PuI3 (Cmcm), sheet, 1 layer by SevenNet-0 (machine-learned potential) (remark: doubtful: it includes the strain energy of another functional's geometry) → ΔHf -1.35 eV per atom
Ni6Cu4AlGa (C2/m) by HSE06 hybrid DFT → ΔHf -0.18 eV per atom
Sc5GaN6 (P4/mmm) by rSCAN (remark: doubtful: it includes the strain energy of another functional's geometry) → ΔHf -1.84 eV per atom
monoclinic GdRuO₄ (gadolinium ruthenium oxide) (P2₁/c) by SevenNet-l3i5 (machine-learned potential) (remark: not the ground state) → ΔHf -2.00 eV per atom
Cd2HgS2Se (Cmc21) by r2SCAN meta-GGA → ΔHf -0.62 eV per atom
cubic Ru-Co-Cu-Al compound RuCoCuAl (F4̄3m) by DFT (PBEsol) → ΔHf -0.08 eV per atom
tetragonal CsClF (I4/mmm) by HSE06 hybrid DFT → ΔHf -1.85 eV per atom
tetragonal Ni-Cu-Al compound NiCu₄Al₅ (P4/mmm) by mBEEF (remark: doubtful: it includes the strain energy of another functional's geometry) → ΔHf -0.38 eV per atom
monoclinic Ba₃Hf₂ZrP₆ (barium hafnium zirconium phosphide) (C2/m) by PET-OMat-S (machine-learned potential) → ΔHf -1.13 eV per atom
Ni6TiSi3Ge (Amm2) by HSE06 hybrid DFT → ΔHf -0.58 eV per atom
orthorhombic VNiPtSi₃ (vanadium nickel platinum silicide) (I2₁2₁2₁) by optPBE-vdW (remark: doubtful: it includes the strain energy of another functional's geometry) → ΔHf -0.28 eV per atom
monoclinic ZrTi₅C₆ (zirconium titanium carbide) (C2/m) by r2SCAN meta-GGA → ΔHf -1.00 eV per atom